- V_O with NH added, near the amorphous HfO2/amorphous In2O3 interface, 1.3 Å into the amorphous In2O3 from interface 1: DFT-r2SCAN (remark: one site in one model; shallow levels aren't counted; the passivant doesn't stay bonded at the defect; the defect moves or rebonds away from this site; includes a wider rearrangement of the stack; a more oxidized form may be more stable; its depth differs with its charge) q(E_F = E_VBM), a-In2O3 6 e, stable charge state at the CBM of amorphous In2O3 5 e